Simulation summary

With SCAN+rVV10, we obtain for the (11-20) facet of BaRhCu₂ intermetallic (space group R-3m, #166) (slab thickness = 8.5 Å) a workfunction of 3.30 eV.
Calculations on the point defect Ni_Al (13-fold site) in Ru₅Al₆ intermetallic (space group C2/m, #12) (site fraction 1/18) with HSE06 yield a mean density of states in a window of roughly ±0.4 eV centred on E_F of 0.414 states/eV per atom.
Calculations on a neutral Ca vacancy (17-fold site) in Ca3Ag4Al7 (space group P-1) (28-atom cell) with r²SCAN yield an avg. 1NN radial relaxation around the defect (+ outward, − inward) of -0.036 angstrom and a maximum atomic displacement in the host lattice of 0.136 angstrom.
With r2SCAN+D4, we obtain for AsGa₄NP₂ (space group Cm, #8) (remark: doubtful: it includes the strain energy of another functional's geometry) a formation energy of -0.40 eV atom⁻¹.
With PET-OMat-S (machine-learned potential), we obtain for the neutral point defect Mo_Ru in Mo₃Ru intermetallic (space group Pm-3n, #223) (32-atom simulation cell, Ru-rich chemical potentials) a ΔE_f of 0.26 eV.
With r2SCAN+SOC, we obtain for the (11-20) facet of Mg₂ScPd₂ intermetallic (space group P-3m1, #164) (slab thickness = 9.0 Å) a workfunction of 3.71 eV.
With HSE06, we obtain for the (100) facet of lanthanum ruthenium germanide (LaRu₂Ge₂) (space group I4/mmm, #139) (slab thickness = 6.4 Å) a theoretical E_g of 0.00 eV.
Calculations on a neutral Tl-on-Os antisite in OsTlO3 (space group R-3) (40-atom cell) with PBEsol (remark: doubtful: the moment doesn't fit the electron count, so bands are partly filled on this k-mesh) yield a theoretical energy gap between occupied and unoccupied states of 0.000 eV.